Calculated properties

Formula	Symmetry	Functional	Mean atomic volume [Å3/atom]
Ta4WRu3	P4/mmm	r2SCAN meta-GGA	16.0